crystal  case  theory  remark  Ea,des of the gaseous product at 250 °C (Arrhenius) [eV]  log10(k_des/s⁻¹) of the gaseous product at 250 °C
GaN(0001), with OH on three in four of the top Ga atoms and H2O on the rest  reaction OH* + aniline → NHPh* + H2O, 1.05 nm² cell, gas at 10 Pa  transition-state theory on rev-vdW-DF2//r²SCAN+rVV10  not checked against measurements; other bonds change too; the polar slab has an unscreened field; the slab has a lower form  0.60  10.8
amorphous Al2O3 with 7.2×10¹⁴ OH/cm²  reaction O-H* + WOCl4 → O-WOCl3* + HCl, 1.11 nm² cell, gas at 10 Pa  transition-state theory on optB88-vdW//r²SCAN+rVV10  not checked against measurements; one patch of a glass that a learned potential made; other bonds change too; the slab has a lower form  0.43  10.1